Calculated properties

wurtzite GaN with 16.7% Zn and 16.7% Hf on the cation sublattice, (0001) film, biaxial strain ε = -2%, one Ga32Zn8Hf8N48 quasirandom cell, no domain walls by r2SCAN (remark: not checked against measurements) → C11 317 GPa, C12 153 GPa, C13 120 GPa, C33 322 GPa, C44 71 GPa
wurtzite AlN with 16.7% Be and 16.7% Ge on the cation sublattice, zero stress, single Al32Be8Ge8N48 SQS, monodomain state by PBEsol (remark: not checked against measurements) → C11 368 GPa, C12 124 GPa, C13 98 GPa, C33 362 GPa, C44 108 GPa